DFT results

With r2SCAN+rVV10 with HSE06 band edges, we obtain for tetragonal BaTiO3(110)/Bi2Se3(0001) a valence band discontinuity ΔEv (positive if higher in BaTiO3) of -1.07 eV and a conduction band discontinuity ΔEc (positive if higher in BaTiO3) of 2.00 eV.
With r2SCAN+rVV10 with HSE06 band edges, we obtain for Pm-3m SrTiO3(110) on Amm2 BaTiO3(010), fit 2 a valence band discontinuity ΔEv (positive if higher in SrTiO3) of 0.0529 eV and a conduction band discontinuity ΔEc (positive if higher in SrTiO3) of -0.127 eV. As measured, the interface of SrTiO3 with BaTiO3 has a valence band offset of 0 eV (in size).